Simulation summary

We ran rev-vdW-DF2 on TiPt<sub>3</sub>S<sub>3</sub>Se<sub>5</sub> [Pm] and found that its volume is 20.8 Å³ per atom.

When SrCaNI [P-3m1] is calculated with PBEsol, the volume is 24.0 Å³ per atom.